the reaction 2 Al(CH3)3(g) + 5 MoO2I2(g) → Mo(s) + 4 MoOI2(g) + 2 AlI(g) + 6 CO(g) + 9 H2(g) was studied in rev-vdW-DF2 (remark: this method missed its lab check, putting depositions too far uphill), where its electronic reaction energy equals 20.17 eV, its reaction free energy with each gas at 1 bar (200 °C) equals 9.30 eV, its reaction free energy with each gas at 1 bar (300 °C) equals 7.42 eV and its reaction free energy with each gas at 1 bar (400 °C) equals 5.54 eV.